DFT results

Within r²SCAN, hexagonal Pt2Co (10-10) [P-62m] (18.9-Å-thick slab) is found to have an E_surf of 1.78 J m-2.